* Ca<sub>3</sub>Mg<sub>3</sub>Te<sub>2</sub>O<sub>12</sub> in Ia-3d, cubic: r2SCAN B<sub>0</sub> 110 GPa
* Ni3GeSb in Pnma: r2SCAN enthalpy of formation -0.22 eV per atom
* Cd<sub>4</sub>B<sub>6</sub>O<sub>13</sub> in I-43m, cubic: HSE06 enthalpy of formation -2.06 eV per atom
* Zn19Hf11Zr8TaN40 in Cm: r2SCAN cell volume per atom 12.2 Å3/atom
* Zn<sub>3</sub>Ga<sub>10</sub>As<sub>4</sub>Te<sub>12</sub> in P-43n, cubic: HSE06 calculated minimum direct energy gap 1.21 eV
* TaWAl3Si in C2221: r2SCAN mass density 8.59 g/cm^3, cohesive energy (E<sub>coh</sub>) 5.43 eV per atom, N(E<sub>F</sub>) 0.347 per eV per atom
* Ti2GeSi in Pmn21: r2SCAN cell volume per atom 15.3 Å3/atom
* LiFeO<sub>2</sub> in Fd-3m, cubic, ion: Li, by: vacancy, directions: 1: a search for hops corrected in HSE06 (with a learned potential, which alone relaxed some or all structures) Li vacancy migration barrier along the lowest-energy path (HSE06) 0.29 eV
* TiRuO<sub>3</sub> in R-3, rhombohedral: PBEsol mass density 6.42 g/cm^3, energy above the convex hull of competing phases 276 meV/atom
* Cs<sub>24</sub>Sn<sub>7</sub>Sb<sub>2</sub>Te<sub>23</sub> in P1, triclinic, (010)-oriented surface: r2SCAN surface energy per unit area 0.19 J m⁻²
* FeCo<sub>2</sub>Ni<sub>2</sub> in I4/mmm, tetragonal: r2SCAN net magnetization 1.61 μB per atom
* Y<sub>4</sub>ON<sub>3</sub> in R-3m, rhombohedral: r²SCAN+rVV10 enthalpy of formation -2.38 eV per atom
* ζ-V<sub>2</sub>O<sub>5</sub>: r2SCAN B<sub>0</sub> 64 GPa [lab value: V2O5 (Pmmn): bulk modulus = 50 GPa]
* PmScO3 in Pnma, interstitial H: r2SCAN (remark: 4f moments left out) binding energy for single-H insertion -2.85 eV, partial atomic volume of a single added H atom 3.1 Å³, change in the cell's net magnetic moment due to a single hydrogen interstitial 1 μB
* NaPt<sub>3</sub>In<sub>5</sub>Ga in P-3m1, trigonal: r²SCAN+rVV10 cell volume per atom 22.7 Å3/atom
* BiCuCl<sub>4</sub> in P4<sub>1</sub>22, tetragonal: HSE06 calculated energy band gap 2.88 eV
* ScHf<sub>2</sub>S<sub>6</sub> in P-3m1, trigonal: r²SCAN+rVV10 modulus of elasticity in shear 21 GPa, Young's modulus E 53 GPa
* H<sub>2</sub>Si<sub>2</sub>O<sub>3</sub> in R-3m, rhombohedral: HSE06 calculated minimum direct energy gap 8.14 eV
* Mg<sub>2</sub>Zr<sub>2</sub>N in P-3m1, trigonal: r2SCAN cell volume per atom 19.1 Å3/atom
* Sr2La3In2TaO12 in P21/c: r2SCAN calculated minimum direct energy gap 3.57 eV
* RbCu<sub>4</sub>P<sub>2</sub> in R-3m, rhombohedral: r2SCAN modulus of elasticity in shear 30 GPa, Young's modulus E 78 GPa
* La3GaN in Pm-3m: r2SCAN surface energy of the most stable facet and termination 0.71 J m⁻², Φ (lowest-energy face, lowest-energy termination) 2.56 eV
* TiMnSb in F-43m, cubic: r2SCAN cell volume per atom 19.8 Å3/atom
* VSb<sub>2</sub> in Pnnm, orthorhombic, spin-paired calculation: r2SCAN enthalpy of formation 0.07 eV per atom